Simulation summary

When the reaction O-H* + O-Zr(NEtMe)3* → (O)2Zr(NEtMe)2* + HNEtMe (later ligand exchange; following O-H* + Zr(NEtMe)4 → O-Zr(NEtMe)3* + HNEtMe; the grafted Zr is bonded to one O and two OH of the surface) on hydroxylated α-Al2O3(0001), with 15.3 bridging OH per nm² (1.37 nm² cell) is calculated with HSE06-D3(BJ)//r2SCAN+rVV10 (remark: r2SCAN+rVV10 missed its lab check on barriers; the path ends above the lowest product, and the step's own rise may be far lower), the overall activation energy (maximum energy increase from any state to any later state, including desorption) is 0.90 eV.

When HCOOH* dissociation to CHOH* + O* on (CH$_3$)$_3$CN/Mo(110) with 2.9 (CH$_3$)$_3$CN species/nm² (1.75 nm² cell) is calculated with rev-vdW-DF2 (remark: this method missed its lab check on clean surfaces' barriers), the forward activation barrier from the adsorbed reactant is 0.38 eV and the reverse E$_a$ relative to isolated adsorbed products is 1.80 eV.

We ran optB88-vdW on rev-vdW-DF2 geometries on an ordered monolayer of the phosphonic acid C11H26NO3P (R-PO(OH)2 → RPO3H* + ½ H2, R = 11-aminoundecyl) on bare RuAl(110) (3.99 molecules per nm², 1 per cell) (remark: this kind of calculation missed its lab check; r2SCAN+rVV10's magnetism here may be an artefact; such changes were mostly too negative; noisy by about 0.05 eV) and found that its ΔWF upon coating is -2.00 eV.

We ran harmonic transition-state theory on RPBE//rev-vdW-DF2 on the reaction Al(CH3)3* → Al(CH3)2* + CH3* on Al-terminated θ-CuAl2(001) precovered with 3.8 (Cp) per nm² (1.83 nm² cell) (remark: the surface itself rearranges; the barrier may be far too high, as the path may not begin at the reactant's lowest pose; the layer rearranges into a higher form than its reference, and a lower one may exist; the search may have missed a lower arrangement of the layer) and found that its log10 of the forward rate constant in s⁻¹ at 200 °C is -12.3, its log10 of the forward rate constant in s⁻¹ at 300 °C is -8.2 and its log10 of the forward rate constant in s⁻¹ at 400 °C is -5.3.

We ran ωB97M-V//ωB97X-D3(BJ) on SiH$_2$I$_2$ + SnCl$_4$ → SiHClI$_2$ + SnHCl$_3$ (gas-phase ligand exchange) (remark: not checked against measurements) and found that its ΔH‡ (298 K, singlet path, vs. separated reactants) is 125.5 kJ mol⁻¹.

When the etch step *NbF3 + *F → NbF4(g) (the Nb is an adatom, and takes F from the terrace) on Nb(110) with a terrace F coverage of 0.8 nm⁻² (1.23 nm² cell) is calculated with RPBE//r2SCAN+rVV10 (remark: not checked against measurements), the ΔE$_{rxn}$ (to adsorbed products) is -0.17 eV.

When the reaction ZrCl2* + F* + SiCl4(g) → ZrCl3* + SiFCl3(g) at a top Zr atom (originally bonded to 6 F; already out on the surface, 6.4 Å from its lattice site) on fluorinated monoclinic ZrO2(-111), with 18.0 F per nm² (in a rebuilt form of the surface, 1.33 nm² cell) is calculated with rev-vdW-DF2//r2SCAN+rVV10 (remark: not checked against measurements; the surface has many rebuilt forms, and lower ones may exist; the surface is metastable, as it has a lower form), the ligand-uptake reaction energy is -0.22 eV.

We ran r2SCAN ΔSCF on r2SCAN+rVV10 geometries on a C atom (in C2H6Al; bonded to 3 H and Al; C-Al 1.95 Å) of the adsorbed product of the step O-H* + AlMe3 → O-AlMe2* + CH4 on TiN(111), with a full layer of O in the places of the next N, and H on one O in three (coverage 1.08 per nm²) (remark: its lab check passed, but had no case like this; an idealized termination; the product may have lower forms; the hole is probably overscreened in this small cell) and found that its C 1s binding energy (referenced to the Fermi level, calibrated to one measured line) is 283.37 eV.

We ran r2SCAN with semicore states on an O atom (bonded to 4 Zn at 1.85 to 2.48 Å) in amorphous gallium-zinc oxide (1:2 Ga:Zn) (defect-free, quenched sample 4) (remark: such values missed their lab check; a learned potential made the glass) and found that its ¹⁷O quadrupolar coupling constant C_Q is 3.22 MHz.

We ran LAK on r2SCAN geometries on the F-43m phase of SiGe with O-for-Ge substitution at 6.25% of the Ge positions (doping level 1.5×10²¹ cm⁻³) (ordered alloy, periodic array of neutral dopants, at the undoped r2SCAN lattice, site symmetry mm2, no spin-orbit coupling) (remark: not checked against measurements; the host is distorted throughout the cell; the valence band edge is ill-defined) and found that its theoretical mean in-gap impurity-band position ⟨E$_{IB}$⟩ − E$_{VBM}$ is 0.66 eV, its theoretical lower edge of the impurity band (IB) in the bandgap relative to E$_V$ is 0.40 eV, its theoretical maximum energy of the in-gap impurity band (IB), referenced to E$_v$ is 1.11 eV, its occupied fraction of the impurity-derived gap states is 0.0 %, its O contribution to the impurity band in the band gap is 2 % and its contribution of the atoms neighboring O to the in-gap impurity band is 43 %.

When aluminum in an interstitial position in ferroelectric LiNbO$_3$ [No. 161] is calculated with HSE06 (remark: a lower state may be missing; the host's gap is unsure; the guest may have taken a host atom's site; this method missed its lab check), the E$_{CBM}$ - E(3+/2+) is 0.72 eV and the E$_{CBM}$ - E(2+/+) is 0.13 eV.

When a Ga vacancy near the interface of pseudomorphic Al0.5Ga0.5N on GaN(0001) (1.0 Å into the Al0.5Ga0.5N from interface 2, the N face, (000-1), of GaN against Al0.5Ga0.5N, at a site bonded to 4 N) is calculated with HSE06 (remark: one site in one model; this method missed its lab check), the vertical trap level above E$_V$ of GaN, charge state -1 → -2 is 2.32 eV, the lattice relaxation energy following the vertical -1 → -2 transition is 0.60 eV, the vertical trap level above E$_V$ of GaN, charge state -2 → -1 is 1.20 eV, the lattice relaxation energy following the vertical -2 → -1 transition is 0.52 eV and the mass-weighted atomic displacement on charge capture or emission, ΔQ (-1/-2) is 1.6 amu^½ Å.

When the recoil ejection of HfF from the surface of fluorinated ($\bar{1}$11)-oriented surface of monoclinic-phase HfO$_2$ with fluorine at 18.3 atoms per square nanometre (kick along the outward normal to the group HfF as a whole with ligands that it shared with its neighbours, which has 4 Hf-O, 3 Hf-F and 1 F-Hf bonds to the surface and whose Hf lies 2.72 Å below the highest atom, 1.31 nm² cell at 0 K, one trajectory after a recoil of 22.25 eV) is calculated with r2SCAN molecular dynamics (remark: may be off, as the trajectory didn't conserve energy well), the potential energy gained by the system at time 96.21 fs is 8.19 eV, the potential energy gained by the system at time 115.67 fs is 11.02 eV, the potential energy gained by the system at time 138.61 fs is 11.07 eV, the potential energy gained by the system at time 165.76 fs is 12.56 eV, the potential energy gained by the system at time 195.29 fs is 13.34 eV and the potential energy gained by the system at time 220.39 fs is 13.23 eV.

We ran DD-PBE0 on HSE06 geometries on P on Si's site next to a vacancy of Si in 3C-SiC [F-43m] (3C polytype, charge 0, spin 3/2, about Cs symmetry) (remark: such values missed their lab check; not corrected for spin contamination; values under 150 MHz may be the supercell's) and found that its ZFS parameter D (spin-spin only) is 510 MHz and its unsigned ZFS E value (electron spin dipolar term only) is 7 MHz.

When the complex formed by fluorine in an interstitial position and silicon on a lattice site in diamond-cubic Ge (at the measured lattice, charge -1, C3v symmetry, local vibrational mode: the 2nd highest of 2, 2-fold degenerate) is calculated with r2SCAN (remark: the cell may be too small; may depend on the cell's size and k-points), the vibrational frequency in the harmonic approximation is 406 1/cm and the harmonic vibrational frequency with silicon-30 substituted for the defect's silicon-28 atom is 395 1/cm.

When Tc on Ge's site in rutile GeO2 [P42/mnm] (charge -1, spin 1, about D2h symmetry, nucleus: Tc with 6 O at 2.00 to 2.01 Å, part of the defect and with the most spin) is calculated with PBEsol on HSE06 geometries (remark: not checked against measurements), the e²qQ/h of ⁹⁹Tc is -43.5 MHz.

We ran ωB97X-D3(BJ) on the pre-reaction complex for the gas-phase abstraction reaction Ta(CH$_3$O)$_5$ + OH → Ta(CH$_3$O)$_4$(HCHO) + H$_2$O (doublet) and found that its d(C–H) for the bond broken by the reaction is 1.10 Å, its MBO(C–H) for the bond broken during the reaction is 0.95, its O-H bond distance (bond that forms during the reaction) is 2.41 Å and its Mayer bond order of the new O–H bond made by the reaction is 0.02.

We ran r2SCAN (VASP) on S on Au's site at the intrinsic stacking fault on (111) in Au [No. 225] and found that its Q$_{Bader}$(S), site nearest the fault plane is -0.3 e, its closest sulfur–gold contact at the position nearest the plane of the fault is 2.470 Å, its S off-site displacement (site nearest the fault plane) is 0.81 Å, its Bader charge of S far from the fault is -0.3 e, its d$_{min}$(S–Au) far from the fault is 2.510 Å and its distance of the S atom from its ideal site in the bulk-like region far from the fault is 0.61 Å.

When aqueous cleavage of the Ge-O bond in Ge(GeH$_3$)$_2$(OH)-OGeH$_3$ (cluster model of germanium's native oxide) by H$_3$PO$_4$ (3 further explicit waters, etchant at 1 mol/L, associative path) is calculated with ωB97M-V/C-PCM//B3LYP-D4 (remark: this method missed its lab check), the ΔG of the reactant complex vs. separated reactants (25 °C) is 17.0 kJ mol⁻¹, the Gibbs energy of activation for TS1 measured from the separated reactants (Ge-O formation and H transfer, 25 °C) is 68.6 kJ mol⁻¹, the G(first intermediate, adduct) − G(separated reactants) at 25 °C is 25.4 kJ mol⁻¹, the ΔG‡(TS2, H transfer) measured from the separated reactants at 25 °C is 34.6 kJ mol⁻¹, the G$_{rel}$ of intermediate 2 (adduct, 25 °C, reference: reactants at infinite separation) is 43.6 kJ mol⁻¹ and the free-energy change from the separated reactants to the third transition state at 25 °C (breaking of the Ge-O bond and transfer of 2 H) is 45.4 kJ mol⁻¹.

When the Si–F cleavage reaction of Si(OH)$_3$-F with OH⁻ in water (2 further explicit waters, etchant at 1 mol/L, associative path) is calculated with r2SCAN-D4/SMD//B3LYP-D4 (remark: this method missed its lab check), the Gibbs free energy barrier at 25 °C (largest rise from the reactants or any preceding minimum) is 45.3 kJ mol⁻¹ and the base-10 logarithm of the per-bond Eyring rate in s⁻¹ at 25 °C and an etchant concentration of 1 mol L⁻¹ is 4.9.

We ran HSE06 on boron on the nitrogen site in zinc-blende BN (charge +1, spin 1/2, about Cs symmetry, nucleus: B with 4 N at 1.55 to 1.57 Å, 4.0 Å from the atom with the most spin, mean of 2 alike) (remark: the ground state is unsure) and found that its e²qQ/h for ¹¹B is 0.32 MHz, its nuclear quadrupole coupling asymmetry η is 0.49, its local spin population from Voronoi analysis is 0.012 electrons, its spin-up minus spin-down s occupation in the atom's PAW sphere is 0.002 electrons and its N$_p$↑ − N$_p$↓ in the atom's PAW sphere is 0.009 electrons.

We ran binary-encounter-Bethe (BEB) theory on G0W0 levels//ωB97X-D3(BJ) on gaseous Ru(dmae)2 (name: bis(2-dimethylaminoethoxo)ruthenium) (remark: not checked against measurements; a ground state's spin is unsure) and found that its electron-impact ionisation rate coefficient for Maxwellian electrons at kT = 2 eV is 2.8e-15 m³/s, its electron-impact ionisation rate coefficient for Maxwellian electrons at kT = 3 eV is 1.5e-14 m³/s, its electron-impact ionisation rate coefficient for Maxwellian electrons at kT = 5 eV is 7.1e-14 m³/s and its electron-impact ionisation rate coefficient for Maxwellian electrons at kT = 10 eV is 3.1e-13 m³/s.

When the reaction HCOOH* → HCO* + OH* on Ir(111) precovered with 1.9 (MeCp) per nm² (1.61 nm² cell) is calculated with optB88-vdW//rev-vdW-DF2 (remark: not checked against measurements), the reaction energy for separately adsorbed reactants and products is -0.02 eV.

When the band of the O-H stretch of weakly hydrogen-bonded OH bonded to Ga and W (one mode per cell) at the reacting site before the step O-H* + O-WF5* → (O)2WF4* + HF (earlier: WF6 binds at O-H and loses F as HF) on amorphous InGaZnO$_4$ surface carrying 6.9 × 10¹⁴ OH/cm² (1.2 nm² cell) is calculated with r2SCAN+rVV10 (remark: such values missed their lab check in r2SCAN+rVV10; one small patch, and a learned potential made the glass; rough for a hydrogen-bonded group), the Morse-corrected vibrational frequency is 3449 1/cm.

When the reaction SiHCl$_3$* → SiCl$_3$* + H* on Si-terminated IrSi(011) (axes b < a < c) precovered with 7.6 Si per nm² (1.57 nm² cell) is calculated with rev-vdW-DF2, the Si-H bond length in the transition state (breaking bond) is 1.58 Å, the TS imaginary mode frequency with a frozen slab (absolute value) is 80 1/cm, the net adsorbate charge at the transition state from Bader analysis is -0.26 e and the zero-point energy correction to the forward activation energy is -0.06 eV.

When vacancy-mediated migration of scandium in Ta$_2$N [No. 162] (on Ta's site, paired with a vacancy of Ta) is calculated with r2SCAN, the Q$_{Bader}$(Sc), lowest-energy state is 1.50 e, the local magnetic moment on Sc in the most stable configuration is 0 μ_B, the defect-induced volume change upon relaxation, lowest-energy state is -2.6 Å^3 and the nearest scandium-nitrogen separation in the lowest-energy state is 2.19 Å.

We ran HSE06 on strontium substituting for gallium in β-Ga$_2$O$_3$ [No. 12] (charge +2, spin 3/2, on the Ga site with 6 O at a mean 2.00 Å, about Cs symmetry, nucleus: O with 3 Ga at 1.87 to 2.09 Å, 2.33 Å from the atom with the most spin, mean of 2 alike) (remark: a lower, rearranged state exists; a state with opposed spins is lower; the ground state is unsure) and found that its N$_p$↑ − N$_p$↓ in the atom's PAW sphere is 0.323 electrons.

When the reaction MoO2Cl2(g) + 5 SiH2I2(g) → MoSi2(s) + SiCl2(g) + 2 SiO(g) + 5/2 H2(g) + 5 HI(g) + 5 I(g) is calculated with ωB97M-V with measured sublimation enthalpies and rev-vdW-DF2's formation energy of the solid (remark: this method missed its lab check), the Δ$_r$H(298 K) is 11.05 eV.

We ran LAK on r2SCAN geometries on an O atom (bonded to 1 In and 2 Ga at 1.83 to 2.15 Å) in amorphous In-Ga-Zn oxide (In:Ga:Zn = 2:1:2) (defect-free, quenched sample 7) (remark: such values missed their lab check; a learned potential made the glass) and found that its ¹⁷O quadrupolar coupling constant C_Q is 4.55 MHz.

When an Mg atom dissolved interstitially in amorphous W$_{64}$B$_{20}$N$_{16}$ (relaxed from the largest voids, mean over sites) is calculated with PBEsol on r2SCAN geometries (remark: not checked against measurements; a learned potential made the glass; the glass settled further at some sites), the solution energy relative to bulk Mg is 0.68 eV.

When one N2 molecule in GeSe (amorphous) (at one cell's lowest site, centred 2.22 Å from the nearest atom of the undisturbed glass, closest contact N to Ge 2.95 Å) is calculated with r2SCAN on r2SCAN+rVV10 geometries (remark: not checked against measurements; a learned potential made the glass; bonds of the glass change), the insertion energy (from the gas phase, negative when bound) is 0.67 eV.

When a bilayer of GaSe-type Ga2SSe (Se-Ga-Ga-S from the bottom) on GaS in AbbA CaaC stacking (sites lettered from the bottom, anions in capitals, strained to a common lattice) is calculated with optB86b-vdW (remark: not checked against measurements), the dipole potential step (upper vacuum relative to lower vacuum) is -217.8 mV, the rigid-layer shear (C) mode frequency is 15.3 1/cm and the rigid-layer breathing mode frequency is 28.4 1/cm.